Computed values

crystal & space group & case & theory & r2SCAN rms vibrational amplitude of Ga per Cartesian direction at 298 K [Å] \\
\hline
LaGa₂ & P6/mmm, No. 191 & element: Ga & r2SCAN, harmonic & 0.105 \\